DFT results

With HSE06 on r²SCAN geometries, we obtain for an O atom (bonded to 3 In at 2.05 to 2.16 Å) in amorphous oxide of In and Zn in the atomic ratio 2:1 (non-defective cell, melt-quench realization 8) (remark: such values missed their lab check; a learned potential made the glass) a ¹⁷O quadrupole coupling C_Q (eQV_zz/h) of 6.37 MHz.
Calculations on the reaction Rh(EtCp)(chd)* → Rh(chd)* + (EtCp)* on Rh(211) precovered with 11.2 H per nm² (1.78 nm² cell, chd: 1,3-cyclohexadiene) with RPBE//rev-vdW-DF2 (remark: the saddle has no imaginary mode on a rigid slab; an earlier saddle may be higher; the reactant is unbound in this method, so this means little) yield an intrinsic activation energy of the surface step, from the adsorbed reactant of 0.24 eV.
Calculations on a Ru atom (in a molecule with no bond to the surface; bonded to 8 C) of intact adsorbed RuCpEt(CO)2 on (101) surface of α-cristobalite SiO2 with a single-silanol density of 4.9 nm⁻² (at a coverage of 0.61/nm²) with HSE06 ΔSCF on r²SCAN+rVV10 geometries (remark: its lab check passed, but had no case like this; its calibration, in a metal, may not carry over; less sure for a transition metal in a compound) yield a Ru 3d5/2 core-level binding energy (CLBE, from the surface's pre-adsorption vacuum level, aligned to one measured peak) of 287.46 eV.
Calculations on the polar Pca2₁ phase of HfO2 with 6.25 cat.% Ba and 12.5 cat.% Nb (0 GPa, one Hf26Nb4Ba2O64 quasirandom supercell, spatially uniform +P to −P switching, tetragonal pathway) with DFT-LDA (remark: not checked against measurements) yield a polarization reversal barrier of 49.7 meV per formula unit, a ΔE(reversed − initial), same dopant site occupancy of -18.1 meV per formula unit and a half the switched polarization along c of 57.1 μC/cm².
With r²SCAN ΔSCF on r²SCAN+rVV10 geometries, we obtain for a C atom (in C8H20N2Si; bonded to 3 H and C; one of 4 alike) of reacted SiH2(NEt2)2 (split into C8H20N2Si (on Ir) and 2 × H (on Ir)) on clean Ir(111) surface (at a coverage of 0.63/nm²) (remark: not checked against measurements; other products may be lower; a charge-transfer final state, so the main line may lie higher) a core-level C 1s binding-energy shift (relative to C bonded to 3 H and C in gaseous SiH2(NEt2)2, after adding the adsorbate-free surface's work function) of 0.16 eV and a final-state (screening) part of the C 1s shift (relative to C bonded to 3 H and C in gaseous SiH2(NEt2)2, after adding the adsorbate-free surface's work function) of -1.41 eV.
Calculations on the bcc Mo(110) / ThSi2-type LaSi2(100) junction (bottom-to-top order, 26:3 surface-cell match, maximum strain 1.4%, 7° twist between close-packed rows of successive crystals) with r²SCAN (remark: an idealized interface; a layer is distorted or partly rebuilt; a lower structure may exist) yield a vertical spacing between the top Mo plane and the bottom LaSi2 plane of 2.32 Å, a shortest Mo-Si distance between the lower Mo and the upper LaSi2 of 2.39 Å and a shortest Mo-La distance between the lower Mo and the upper LaSi2 of 3.02 Å.
With harmonic transition-state theory on RPBE//rev-vdW-DF2, we obtain for the reaction SiH3CH3* → SiH2CH3* + H* on Co/Si-terminated CoSi(100) precovered with 4.3 PF3 per nm² (1.17 nm² cell) a log10(kf/s⁻¹) at 200 °C of 10.2, a log10(kf/s⁻¹) at 300 °C of 10.6, a log10(kf/s⁻¹) at 400 °C of 11.0, a log10 kb (s⁻¹ per site, unit coverages) at 300 °C of 12.4 and a log10 γ (reaction probability per gas-phase collision with the surface, no blocking by the layer, 300 °C) of -6.2.
With optB88-vdW//rev-vdW-DF2, we obtain for the reaction Co(EtCp)2(g) + 14 NH3(g) → Co(s) + 14 HCN(g) + 23 H2(g) (remark: this method missed its lab check, putting depositions too far uphill) an electronic energy of reaction of 28.87 eV, a reaction free energy at 200 °C with each gas at 1 bar of 9.50 eV, a reaction free energy at 300 °C with each gas at 1 bar of 6.57 eV and a reaction free energy at 400 °C with each gas at 1 bar of 3.59 eV.
With RPBE ΔSCF on r²SCAN+rVV10 geometries, we obtain for a C atom (bonded to H, 2 C and Hf; one of 8 alike) of intact adsorbed Hf(MeCp)2Me(OMe) on Ru(0001) with one hcp-bound O atom per four top-layer Ru atoms (2×2 periodicity) (at a coverage of 0.57/nm²) (remark: its lab check passed, but had no case like this; at best metastable, as a reacted form is lower) a C 1s core-level binding energy relative to EF (calibrated against one experimental peak) of 284.49 eV.
With PBEsol on HSE06 geometries, we obtain for Ti on the Mg site neighboring a Mg vacancy in MgO [#225] (charge +2, spin 1, about C2v symmetry, nucleus: Mg with 6 O at 2.00 to 2.24 Å, 2.24 Å from the atom with the most spin, mean of 2 alike) (remark: HSE06, which gave the structure, may spread the hole too far) a ²⁵Mg quadrupolar coupling constant CQ of 2.36 MHz and a spin density integrated over the atom's Voronoi cell of 0.005 electrons.
With PBEsol on HSE06 geometries, we obtain for F on the O site neighboring Y on the Hf site in ferroelectric orthorhombic HfO2 (charge +1, spin 1/2, on the O site with 3 Hf at a mean 2.10 Å, about C1 symmetry, nucleus: Hf with 7 O at 2.03 to 2.28 Å, 4.54 Å from the atom with the most spin) (remark: the electron may be partly the host's own; the isotropic part lacks core polarization) a Hf-177 isotropic HFCC of 1.36 MHz and a dipolar ¹⁷⁷Hf hyperfine coupling constant T (A∥ = a_iso + 2T) of 1.96 MHz.
With r²SCAN-D4/SMD//B3LYP-D4, we obtain for the aqueous cleavage of the Si-N bond of Si(NHSiH3)F2-NHSiH3 (a cluster model of silicon nitride) by HF2⁻ with NH4⁺ (3 further explicit waters, etchant at 1 mol/L, its parts already together, associative path) (remark: this method missed its lab check; ωB97M-V's Si-N barriers are far below those from measured etch rates) a Gibbs energy of activation at 25 °C taken as the largest increase from the reactants or any preceding minimum of 31.7 kJ mol⁻¹ and a decadic logarithm of the Eyring–Polanyi rate per bond in s⁻¹ at 25 °C with the pre-formed etchant complex at 1 mol dm⁻³ of 7.2.
With DD-PBE0, we obtain for oxygen interstitial (O_i) in a-In-Ga-Zn-O with In:Ga:Zn = 1:4:1 (site hosting a peroxo group at defect charge 0, one O having Ga neighbors at 1.92 and 1.95 Å, its partner Ga at 2.03 Å and Zn at 2.06 Å) (remark: a learned potential made the glass; not checked against measurements, and a related check on crystals missed; a single hole may be bound too weakly; one site in one model; includes a lasting rearrangement of the glass) an Ec − ε(0/-) of 1.28 eV, an Ec − ε(-/2-) of 2.09 eV and an ε(-/2-) − Ev of 2.07 eV.
With r²SCAN molecular dynamics, we obtain for one impact of a neutral 25 eV Ar atom on bare monoclinic ZrO2(-111) (incident along the normal, aimed at a point 0.1 Å from the highest Zr atom, on a line that passes 1.71 Å from O at the top and 0.10 Å from Zr 0.9 Å below the top, slab at 0 K, at the moment of the greatest force on the projectile) (remark: one trajectory, not a mean) a force acting on the projectile of 60.8 eV/Å, a projectile–nearest Zr distance of 1.60 Å, a projectile depth below the topmost host atom (negative if above) of -0.62 Å and a projectile KE of 2.22 eV.
Calculations on an O atom (bonded to 3 Ga; 2.88 Å from the defect) at an O vacancy holding two H (charge +2; as one H on metal and a hydroxyl; the missing O was bonded to 3 Ga; nearest metals Ga at 1.8 Å, Ga at 1.8 Å, Ga at 2.3 Å, Ga at 2.9 Å and Ga at 3.3 Å) in amorphous Ga2O3 with LAK on r²SCAN geometries (remark: such values missed their lab check; a learned potential made the glass) yield a ¹⁷O quadrupole coupling C_Q (eQV_zz/h) of 5.81 MHz.
With HSE, we obtain for Sb on Ge's site next to a vacancy of Ge in diamond-cubic Ge [Fd-3m] (at the measured lattice, charge -1, spin 1, about C3v symmetry, nucleus: Sb with 3 Ge at 2.66 Å, part of the defect, 3.36 Å from the atom with the most spin) (remark: the ground state is unsure; probably depends on the cell's size; the isotropic part lacks core polarization) an isotropic ¹²¹Sb hyperfine coupling constant of -31.0 MHz and an anisotropic ¹²¹Sb hyperfine constant b (A∥ = a + 2b) of 1.80 MHz.
With r²SCAN+rVV10//rev-vdW-DF2, we obtain for the reaction Mo(acac)3* → Mo(acac)2* + acac* on Mo(110) precovered with 9.1 H per nm² (1.75 nm² cell, acac: acetylacetonate) (remark: the same calculation in rev-vdW-DF2 missed its lab check on clean surfaces' barriers) an intrinsic activation energy of the surface step, from the adsorbed reactant of 0.49 eV and an apparent activation barrier, referenced to the gas-phase reactant of -5.21 eV.
With RPBE + harmonic transition-state theory, we obtain for interstitial Br (Br_i) diffusion in Ni [#225] (ferromagnetic state, Br2 pressure of 1 bar, extrapolated from the dilute limit, ignoring compound formation) (remark: not checked against measurements; the small cell strains the interstitial, raising its energy; the small cell strains the saddle, raising its energy) a base-10 logarithm of the permeability in atoms per meter per second at 100 °C of -73.7, a base-10 logarithm of the permeability in atoms per meter per second at 400 °C of -33.1 and a base-10 logarithm of the permeability in atoms per meter per second at 800 °C of -14.2.
With rev-vdW-DF2, we obtain for an ordered monolayer of the carboxylic acid C7H6O2 (R-COOH → RCOO* + ½ H2, R = phenyl) on clean TiC(100) (surface density 4.29 molecules per nm², 2 in each cell) (remark: this kind of calculation missed its lab check; such changes were mostly too negative) a coating-induced work function change of -0.79 eV.
With B3LYP-D4/C-PCM, we obtain for the SiF3-N(SiH3)2 + H2O reaction in aqueous solution (Si–N cleavage, silicon nitride cluster model) (associative reaction in pure water with 6 more waters included explicitly) (remark: this method missed its lab check; the vibrations don't confirm a saddle; ωB97M-V's Si-N barriers are far below those from measured etch rates) an increase in Gibbs energy at 25 °C across the pair of points setting the barrier in ωB97M-V of 33.9 kJ mol⁻¹.
Calculations on an In atom (bonded to 5 O at 2.05 to 2.49 Å) in In-Ga-Zn oxide (amorphous, 2:1:3 metal atomic ratio) (non-defective cell, melt-quench realization 3) with HSE06 on r²SCAN geometries (remark: such values missed their lab check, which had only other elements; a learned potential made the glass) yield a C_Q (e²qQ/h) of ¹¹⁵In of -187 MHz.
With HSE06 (relaxed in HSE06), we obtain for the Cl_O defect in a-In-Zn-O (In/Zn = 1/1) (remark: a learned potential made the glass; not checked against measurements; the sites that gave a value needn't be typical; some of the neutral vacancies are shallow in r2SCAN, and may ionise in a larger cell) a standard deviation over sites of the Fermi level, counted upwards from the conduction band minimum, at which the ion takes two electrons and parts into a neutral O vacancy and a distant ion (charge +1) of 0.19 eV.
Calculations on hydrogen diffusing through bulk copper with GGA-PBEsol (remark: the same calculation in r2SCAN missed its lab check) yield an energy of substitutional H relative to the lowest-energy H configuration there of 1.08 eV and an energy of interstitial H above the most favourable H configuration there of 0.00 eV.
Calculations on a single Mo adatom on two layers of pseudomorphic Pd on W(110) with r²SCAN+rVV10 (remark: not checked against measurements; the adatom is metastable, as it's lower once it enters or rearranges the surface; it may sink or react before it hops; a lower route may have been missed; probably depends on the cell's size; the added element's arrangement is assumed) yield a ΔE_hop, easy direction of 0.685 eV.
Calculations on the reaction 21/2 ScSi(s) + Sc(Me-amd)Cp2(g) → 19/2 ScH2(s) + 2 ScN(s) + 21/2 SiC(s) + 7/2 C(s) (Me-amd: N,N'-dimethylacetamidinate) with optB88-vdW//rev-vdW-DF2 (remark: this method missed its lab check, putting depositions too far uphill) yield an electronic energy of reaction of -15.09 eV, a reaction free energy at 200 °C with each gas at 1 bar of -14.22 eV, a reaction free energy at 300 °C with each gas at 1 bar of -13.64 eV and a reaction free energy at 400 °C with each gas at 1 bar of -13.07 eV.
Calculations on Hg on the Si site in beta-Si3N4 [#176] (charge 0, spin 1, about Cs symmetry, nucleus: N with 3 Si at 1.72 to 1.73 Å, 4.79 Å from the atom with the most spin, mean of 2 alike) with r²SCAN on HSE06 geometries yield a quadrupolar coupling constant CQ for nitrogen-14 of -1.99 MHz and a spin density integrated over the atom's Voronoi cell of 0.063 electrons.
With PBEsol ΔSCF on r²SCAN+rVV10 geometries, we obtain for a surface O atom (bonded to Zn and Ga, and to Al of the adsorbate; 1.0 Å below the adsorbate-free surface's top heavy atom) beside the adsorbed product of the step O-H* + O-AlMe(OiPr)* → (O)2Al(OiPr)* + CH4 (earlier: AlMe2(OiPr) monomer binds at O-H and loses Me as CH4) on amorphous InGaZnO4 surface with OH at an areal density of 6.9 nm⁻² (at a coverage of 0.86/nm²) (remark: its lab check passed, but had no case like this; one small patch, and a learned potential made the glass; the surface is metastable, as it has a lower form; the product may have lower forms) an O 1s core-level binding energy (CLBE, from the surface's pre-adsorption vacuum level, aligned to one measured peak) of 535.43 eV and an O 1s relative binding energy (substrate line set to zero) of 0.78 eV.
Calculations on NiAl [#221] ([221] tensile deformation with full transverse and shear relaxation) with GGA-PBEsol (remark: past the first instability in r2SCAN) yield a true tensile stress at 25% strain of 22.2 GPa.
With r²SCAN+rVV10, we obtain for a shorted capacitor of polar (Pca21) Hf0.5Zr0.5O2 (001) between RuAl(110) electrodes (8 cation planes thick, ordered alloy, CsCl-type RuAl strained to fit the film, abrupt single-domain model, polarization counted from cubic fluorite, with 1/2 N added for each outermost cation at its top interface, polarized toward the top interface, at the interface that the polarization points toward) (remark: not checked against measurements) a max. height of film O above the film's terminating cation layer of 1.41 Å.
Calculations on S on N's site next to a vacancy of N in BN [F-43m] (charge +1, spin 1/2, about Cs symmetry, nucleus: B with 3 N at 1.50 to 1.55 Å, with the most spin, mean of 2 alike) with r²SCAN on HSE06 geometries (remark: a lower, rearranged state exists) yield a CQ(¹¹B) of 1.66 MHz and a spin density integrated over the atom's Voronoi cell of 0.254 electrons.
With GGA-PBEsol, we obtain for a single fluorine adatom supported on monolayer PtSe2 in the 1T phase (remark: the same calculation in r2SCAN+rVV10 missed its lab check on barriers) a ΔE_hop, easy direction of 0.242 eV.
With r²SCAN molecular dynamics, we obtain for the recoil ejection of SiI from the surface of I-substituted H:Si(100)-(2×1) (0.8 I/nm² replacing H, originally one H per dimer atom) (single trajectory, recoil energy 33.0 eV, whole SiI group kicked along the outward surface normal, 3 Si–Si bonds to the surface, group's Si atom 2.29 Å below the topmost atom, 1.18 nm² cell, 0 K) a rise in potential energy 60.8 fs into the simulation of 7.84 eV, a rise in potential energy 70.02 fs into the simulation of 8.66 eV and a rise in potential energy 79.38 fs into the simulation of 9.24 eV.